{"formula": "rhombohedral MgBaS2O8", "sg": "R-3, No. 148", "case": "vanadium-for-S substitution, V doping level: 16.7%", "xc": "r2SCAN meta-GGA", "net spin magnetic moment per cell [μ_B]": 1, "maximum local spin moment [μ_B]": 0.678}
{"formula": "hexagonal ordered MoS0.5Te1.5", "sg": "P-6m2, No. 187", "case": "neutral Mo-on-Te antisite defect (site 3 of 3), 36-site supercell", "xc": "DFT-LDA", "remark": "doubtful", "net spin magnetic moment per cell [μ_B]": 0.366, "maximum local spin moment [μ_B]": 0.179}
{"formula": "orthorhombic Cs2GeP2", "sg": "Ibam, No. 72", "case": "Sb-for-Ge substitution, 1 in every 6 substituted", "xc": "DFT-LDA", "remark": "doubtful: the moment doesn't fit the electron count, so bands are partly filled on this k-mesh", "net spin magnetic moment per cell [μ_B]": 0.774, "maximum local spin moment [μ_B]": 0.148}
{"formula": "tetragonal CdSrRb2As2", "sg": "P-4m2, No. 115", "case": "Li-for-Cd substitution, 1 in every 4 substituted", "xc": "r2SCAN meta-GGA", "net spin magnetic moment per cell [μ_B]": 1, "maximum local spin moment [μ_B]": 0.136}